Calculated properties

Q: What does r2SCAN meta-GGA give for Fe3PdN (110) (Pm-3m, #221)?
A: The surface energy is 2.07 J/m2.